Computed values

Formula; Space group; Method; Result
PaCrHg₂O₆; R-3; r2SCAN+U; sizes of spin moments (with spin-orbit coupling, Cr) 2.44 μB
Co₂YSb₂; I4/mmm; r2SCAN; "sizes of spin moments (with spin-orbit coupling, Co) 0.97 μB; net spin moment (with spin-orbit coupling) 1.74 μB per formula unit"
Ti₂Sb; I4/mmm; r2SCAN; sizes of spin moments (with spin-orbit coupling, Ti) 0.34 μB
Zr5Fe2Bi; I4/mcm; r2SCAN; sizes of spin moments (with spin-orbit coupling, Fe) 2.28 μB
WV₂Nb; P4/mmm; r2SCAN; sizes of spin moments (with spin-orbit coupling, V) 0.47 μB
Zn₂Ir₅MnB₂; P4/mbm; r2SCAN; sizes of spin moments (with spin-orbit coupling, Mn) 3.38 μB
Os₂HgF₁₁; C2/m; r2SCAN; "sizes of spin moments (with spin-orbit coupling, Hg) 0.32 μB; sizes of spin moments (with spin-orbit coupling, Os) 1.23 μB"
NpSr₂Cs₂O₆; C2/m; r2SCAN+U; "sizes of spin moments (with spin-orbit coupling, Np) 0.99 μB; net spin moment (with spin-orbit coupling) 0.94 μB per formula unit"
Al₅Ir₆Mn; Cmmm; r2SCAN; "sizes of spin moments (with spin-orbit coupling, Mn) 3.87 μB; sizes of spin moments (with spin-orbit coupling, Ir) 0.12 μB; net spin moment (with spin-orbit coupling) 4.62 μB per formula unit"
Pt₂YBa₃O₉; P-3m1; r2SCAN; "sizes of spin moments (with spin-orbit coupling, Pt) 0.00 μB; net spin moment (with spin-orbit coupling) 0.00 μB per formula unit"
Au₄Ag₄Mn; I4/mmm; r2SCAN; sizes of spin moments (with spin-orbit coupling, Mn) 4.36 μB
PuPdSrO₆; P-31c; r2SCAN; sizes of spin moments (with spin-orbit coupling, Pu) 1.86 μB
ScPtSr₂O₆; Fm-3m; r2SCAN; "sizes of spin moments (with spin-orbit coupling, Pt) 0.06 μB; net spin moment (with spin-orbit coupling) 0.16 μB per formula unit"
Ti₂Np₂O₅S₂; I4/mmm; r2SCAN; "sizes of spin moments (with spin-orbit coupling, Np) 3.18 μB; net spin moment (with spin-orbit coupling) 7.72 μB per formula unit"
Cs2Sc2NpTe6; C2/m; r2SCAN+rVV10; sizes of spin moments (with spin-orbit coupling, Np) 3.11 μB
ordered K₀.₅Na₀.₅PuBr₄; P2/m; r2SCAN+rVV10; sizes of spin moments (with spin-orbit coupling, Pu) 4.61 μB